Calculated properties

[r²SCAN] Nb7WCo16 (P-43m, #215) (remark: doubtful: the cell and its end members may not have kept one structure): alloy formation enthalpy from the Fd-3m parent compounds NbCo2 and WCo2 = 17.31 meV/atom